According to r²SCAN, Rb₃CuO₂ [#14] has a phonon free energy F_ph(50 K) of 31 meV/atom, a phonon free energy F_ph(100 K) of 24 meV/atom, a phonon free energy F_ph(200 K) of -1 meV/atom, a phonon free energy F_ph(298 K) of -36 meV/atom, a phonon free energy F_ph(600 K) of -188 meV/atom and a phonon free energy F_ph(1000 K) of -447 meV/atom.